DFT results

Within PBE0-D3(BJ)//ωB97X-D3(BJ), gas-phase ligand exchange between MoO2Br2 and SiCl(CH3)3 to form MoO2BrCl and SiBr(CH3)3 (remark: not checked against measurements) is found to have a ΔH_rxn at 298 K of 7.7 kJ/mol.

Within PBE0-D3(BJ)//ωB97X-D3(BJ), gas-phase ligand exchange between SiH2I2 and BBr3 to form SiHBrI2 and BHBr2 (remark: not checked against measurements) is found to have a ΔH_rxn at 298 K of -21.0 kJ/mol.

the gas-phase protolysis Cu(hfac)(vtms) + N2H4 → Cu(NH2NH)(vtms) + Hhfac (Hhfac: hexafluoroacetylacetone (enol), hfac: hexafluoroacetylacetonate, vtms: vinyltrimethylsilane, SiC5H12) was studied in PW6B95-D3(BJ)//ωB97X-D3(BJ) (remark: the same calculation in ωB97M-V missed its lab check on transition metals' reaction enthalpies), where its ΔH_rxn at 298 K equals 160.0 kJ/mol.

Within ωB97M-V//ωB97X-D3(BJ), the gas-phase oxidative addition of GeH4 to Pt(CH3)2(CO)2 to form PtH(GeH3)(CH3)2(CO)2 (remark: this method missed its lab check on transition metals' reaction enthalpies) is found to have a ΔH_rxn at 298 K of 25.4 kJ/mol, a Gibbs free energy of reaction at 100 °C and 1 bar of 78.7 kJ/mol, a Gibbs free energy of reaction at 200 °C and 1 bar of 93.4 kJ/mol, a Gibbs free energy of reaction at 300 °C and 1 bar of 108.0 kJ/mol and a Gibbs free energy of reaction at 400 °C and 1 bar of 122.4 kJ/mol.